Simulation summary

Task: estimate the HSE06 result for Bi at the Te position (BiTe) (site 5 of 6) in Cd5 Te6 Zn1 (Pm, no. 6) (1 in 12) (remark: doubtful: the run may have ended in a false, metastable or unconverged electronic or spin state).
Answer: calculated widest gap in the density of states around E<sub>F</sub> 0.883 eV

Task: estimate the HISS result for Bi at the Se position (BiSe) (next to 1 Sn and 2 Ta) in a sheet of S1 Se3 Sn1 Ta1 (16.7% Bi) (remark: doubtful).
Answer: work function 5.3 eV